First-principles data

orthorhombic BaYAgTe₂S in Cmcm, orthorhombic | r²SCAN+rVV10 | rms displacement of Ag along the a axis at 298 K: 0.134 Å | rms displacement of Ag along the b axis at 298 K: 0.125 Å | rms displacement of Ag along c at 298 K: 0.120 Å | rms displacement of Ba along the a axis at 298 K: 0.101 Å | rms displacement of Ba along the b axis at 298 K: 0.109 Å | rms displacement of Ba along c at 298 K: 0.104 Å